{"compound": "ordered WSe1.5Te0.5", "space_group": "P3m1, No. 156", "method": "GW (G0W0 from PBE)", "calculated band gap [eV]": 1.21}